| formula | space group | case | method | remark | result |
|---|---|---|---|---|---|
| the reaction CoCp2(g) + 20/3 O3(g) → Co(s) + 10 CO2(g) + 5 H2(g) | - | - | rev-vdW-DF2 | this method missed its lab check, putting depositions too far uphill | electronic contribution to the reaction energy -49.80 eV; Gibbs free energy of reaction at 200 °C and 1 bar partial pressure of each gas -54.58 eV; Gibbs free energy of reaction at 300 °C and 1 bar partial pressure of each gas -55.47 eV; Gibbs free energy of reaction at 400 °C and 1 bar partial pressure of each gas -56.37 eV |
| F-covered bixbyite In₂O₃(111) with 3.4 F atoms per nm² | - | reaction In(N2H4)2* + 3 F* → In vacancy + InF3(N2H4)2(g) at a top In atom (originally bonded to 3 O and 3 F), lateral cell area of 1.78 nm² | rev-vdW-DF2//r²SCAN+rVV10 | not checked against measurements; a state may be metastable | energy required for desorption of the etch product 3.32 eV |
| isolated Ru adatom at the A-type step (square microfacet) of Ru(0001), with every third edge site occupied by Si | - | - | r²SCAN+rVV10 | this method missed its lab check on barriers; functionals disagree on its spin; the slab's magnetism may be an artefact; the added element's arrangement is assumed | Ed on the upper terrace (hop mechanism) 0.523 eV; edge-diffusion activation barrier at the lower step edge (hop mechanism) 1.165 eV; activation energy for hopping down over the step edge, starting at the upper edge 0.769 eV; step-edge (Ehrlich–Schwoebel) barrier for interlayer hopping, descent saddle minus terrace saddle 0.351 eV; exchange barrier for interlayer transport down the step, measured from the upper-edge site 0.331 eV; ΔEES for the exchange mechanism, ETS(descent) − ETS(terrace) -0.088 eV |
| bare monoclinic HfO2(-111) | - | N atom (bonded to 2 C and Si, and to Hf of the surface) of intact adsorbed SiH3(NiPr2), coverage 0.76 per nm² | r²SCAN ΔSCF on r²SCAN+rVV10 geometries | not checked against measurements; at best metastable, as a reacted form is lower | ΔEB(N 1s) relative to gaseous SiH₃(NiPr₂) (reference N bound to 2 C and Si) -0.35 eV; ground-state (initial-state) contribution to the N 1s CLS relative to N bonded to 2 C and Si in gas-phase SiH₃(NiPr₂) 1.15 eV; N 1s core-level shift, final-state (screening) term, referenced to N bound to 2 C and Si in gaseous SiH₃(NiPr₂) -1.50 eV |
| monoclinic ZrO2 | P21/c | Ru on Zr's site, charge 0, spin 1, about C1 symmetry, nucleus: Ru with 6 O at 1.89 to 2.17 Å, part of the defect and with the most spin | PBEsol on HSE06 geometries | transition-metal guests' couplings missed their lab check; the orbital term is left out, and may be large | isotropic hyperfine coupling constant a_iso for ruthenium-101 46.1 MHz; ¹⁰¹Ru uniaxial hyperfine parameter (A∥ − A_iso)/2 -18.4 MHz |
| a-Y₂O₃ | - | one Ar atom, at one cell's bottleneck, in a ring of 5 Y and 5 O atoms, centred 1.61 Å from the nearest atom of the undisturbed glass, closest contact Ar to O 2.66 Å | r²SCAN+rVV10 | a learned potential made the glass; bonds of the glass change; one of the path's saddles is unconfirmed, so the barrier may be too low; a lower path may be missing | jump length across the barrier 2.1 Å; Δr_max of the glass atoms (initial to final state of the jump) 1.2 Å; single-hop migration barrier from the shallower site (coarser settings) 0.18 eV; Em of that single hop from its lower-energy site (coarser settings) 0.44 eV |
| Ta–O bond scission in TaO(OH)₂-OTaO(OH)₂, a molecular model of Ta₂O₅, via acidic hydrolysis with H₃O⁺ in water | - | hydrolysis reaction, 6 additional explicit waters, etchant concentration 1 mol/L | PBE0-D3(BJ)/SMD//B3LYP-D4 | this method missed its lab check; the metal has fewer neighbors than in many solids, so may react far more easily than its film; the metal may hold too few waters; ωB97M-V's barriers on metals are below measured ones; forms with a further bridge, which can be much lower, were left out | Gibbs free energy barrier at 25 °C (largest rise from the reactants or any preceding minimum) 60.1 kJ/mol; log10 of the reaction rate per bond in 1/s from the Eyring equation at 25 °C with 1 M etchant 2.3 |
| ordered Mg₀.₅Zn₀.₅O | Pmc2₁, No. 26 | C_O center, ordered alloy, 2a site coordinated by 2 Mg and 2 Zn at an average distance of 1.98 Å, chemical potentials set to those of the pure elements | HSE06 | not checked against measurements | formation energy (EF = Eg/2) 7.87 eV; preferred defect charge q with the electron chemical potential at mid-gap 2 e; formation energy E_f of the defect with charge +4 for a Fermi level at the top of the valence band 0.64 eV; formation energy E_f of the defect with charge +3 for a Fermi level at the top of the valence band 2.25 eV; formation energy E_f of the defect with charge +2 for a Fermi level at the top of the valence band 4.00 eV; formation energy E_f of the defect with charge 0 for a Fermi level at the top of the valence band 8.49 eV |
| interstitial F in amorphous Ga-Zn oxide (Ga:Zn = 5:1) | - | Fermi level at the conduction band minimum, against ½F2 | HSE06 | a learned potential made the glass; not checked against measurements | standard deviation of the site-dependent formation energy for the charge state q = -1 0.17 eV |
| a-HfSiO₄ | - | reaction Si-O + NH3 → Si-NH2 + H-O of one molecule with one Si-O bond, at one 1.59 Å bond of the attacked SiO4 unit, selected for low transition-state energy, the leaving O bridging 1 Si and 1 Hf at an angle of 117° | r²SCAN on r²SCAN+rVV10 geometries | the same calculation in r2SCAN+rVV10 missed its lab check on reaction energies; a learned potential made the glass; other bonds change too; the search is unsure in glasses with a metal; the attacked bond doesn't fully break | energy of the product minus that of the free molecule plus the empty glass -0.03 eV |
| O vacancy with added F near the interface of amorphous HfO₂ on monolayer WS₂ | - | at a depth of 1.1 Å in amorphous HfO₂ from interface 1 | HISS | one site in one model; the defect moves or rebonds away from this site; a lower structure may be missing; not checked against measurements | Eb relative to an isolated F atom (positive if bound), EF at the valence-band maximum of monolayer WS₂ 3.52 eV; binding energy relative to a free F atom, positive if bound, Fermi level at the gap center of 1L WS₂ 4.60 eV; Eb relative to an isolated F atom (positive if bound), EF at the conduction-band minimum of monolayer WS₂ 5.68 eV |
| diamond-cubic Ge | Fd-3m | Ga on Ge's site next to a vacancy of Ge, in its lowest form at each charge | HSE06 | the spin is unsure; a charge isn't stable at this strain | formation energy relative to the unstrained crystal at -2% biaxial strain in the (001) plane, most stable orientation, defect charge -1, Fermi energy at the valence band edge -331 meV |
| gaseous La(SiMe3)Cl2 | - | name: dichloro(trimethylsilyl)lanthanum | ωB97M-V//ωB97X-D3(BJ) | - | energy change of the cation on relaxation from the neutral geometry -0.82 eV; ΔE_relax of the anion (neutral geometry → rearranged minimum) -0.43 eV |
| wurtzite AlN(0001) thin-film capacitor with its top and bottom Pt(111) electrodes shorted together | - | 8 cation planes thick, fcc Pt strained to fit the film, abrupt single-domain model, with 1/3 N removed and 1/3 O added for each outermost cation at its top interface, polarized away from the top interface, at the interface that the polarization points toward | r²SCAN+rVV10 | not checked against measurements; an electrode reconstructed | interfacial separation (outermost film cations to first electrode plane) 2.35 Å; Δz_buckling (first electrode layer) 0.11 Å; areal Bader charge density of the nearer half of the electrode -6.91 e/nm²; mean Bader charge on the outermost nitrogen atoms of the film -2.35 e; height of the film's outermost N atom relative to its last cation plane -0.62 Å |
| isolated W adatom on Os(0001) at an A step (square microfacet) | - | - | r²SCAN+rVV10 | - | E_step − E_terrace (adatom at the lower step edge) -1.676 eV |
| rutile SnO₂ | P4₂/mnm, No. 136 | Ga_Sn–Zn_Sn complex, charge -2, spin 1/2, about Cs symmetry, nucleus: Sn with 6 O at 2.05 to 2.09 Å, 3.63 Å from the atom with the most spin | PBEsol on HSE06 geometries | - | N↑ − N↓ in the atom's Voronoi cell -0.001 electrons |
| InAlP₂ (P-4m2) doped with beryllium to 6.8×10²⁰ cm⁻³ (6.25% of the indium sites) | - | ordered-alloy model without spin-orbit coupling, periodic arrangement of neutral dopant atoms, undoped bulk r2SCAN cell dimensions | LAK on r²SCAN geometries | the same calculation in HSE06 missed its lab check | calculated shift in bandgap energy from the undoped to the doped crystal (host-like band edges) 0.012 eV |
| Σ3 (112)[11̄0] symmetric tilt grain-boundary diffusion of the substitutional Cu–vacancy pair, vacancy on Al sites, in CsCl-type IrAl | - | - | RPBE | not checked against measurements | energy of the defect at the boundary minus that of the same defect in bulk IrAl 0.49 eV |
| SiHCl₃* dissociation into SiHCl₂* and Cl* on Si-terminated Mo₃Si(110) with 5.9 preadsorbed I atoms per nm² | - | simulation cell of 1.35 nm² in the surface plane | harmonic transition-state theory on RPBE//rev-vdW-DF2 | the layer rearranges into a higher form than its reference, and a lower one may exist; only an estimate, as no saddle converged | log10 of the unblocked reaction probability per gas-surface encounter at 300 °C (no blocking by the layer) -35.2 |
| 3C-SiC | F-43m | Mn on Si's site, 3C polytype, charge -1, spin 2, about Cs symmetry, nucleus: Si with 4 C at 1.86 to 1.90 Å, 3.07 Å from the atom with the most spin, mean of 4 alike, the lower in isotropic coupling's size of 2 such | PBEsol on HSE06 geometries | the isotropic part lacks core polarization | ²⁹Si isotropic hf coupling (Axx + Ayy + Azz)/3 -7.06 MHz; anisotropic HF interaction constant b for ²⁹Si (defined by A∥ = a + 2b) -0.51 MHz |
| amorphous mixed oxide of indium, gallium and zinc in the atomic proportions 1:3:6 | - | O atom (bonded to 2 Ga and 2 Zn; 2.86 Å from the defect) at interstitial H (charge -1; as a hydroxyl; nearest metals Zn at 2.3 Å, Zn at 2.5 Å, Ga at 2.6 Å, Ga at 2.6 Å and Zn at 2.7 Å) | LAK on r²SCAN geometries | such values missed their lab check; a learned potential made the glass; it may ionize in a larger cell; metals trap two of the electrons, and in HSE06 such forms are almost never as stable as charge +1 | ¹⁷O quadrupolar coupling constant C_Q -3.13 MHz |
| 1T-HfS₂ | P3̄m1, No. 164 | Bi_S center, μi = μi(pure element) for every species | HSE06 | not checked against measurements | formation energy E_f of the defect with charge -1 for a Fermi level at the top of the valence band 5.28 eV |
| single Mo atom on freestanding monolayer 1H-WS₂ with one W and its six coordinating S atoms removed | - | saddle-point geometry for through-sheet diffusion | r²SCAN+rVV10 | - | shortest Mo–S distance d_min 2.89 Å |
| solid HfF₄ | C2/c | etch reaction HfF4(s) + 2 Htfac(g) → HfF2(tfac)2(g) + 2 HF(g) (tfac = trifluoroacetylacetonate) | r²SCAN+rVV10 | - | overall reaction energy per atom removed 2.18 eV |